Within r2SCAN meta-GGA, Cs₂ThCl₆ in P-3m1 is found to have a r²SCAN bandgap excluding SOC of 5.20 eV. WMnP in P2₁/m was studied in r2SCAN meta-GGA, where its maximum integrated spin magnetization within an atomic sphere equals 2.15 μB.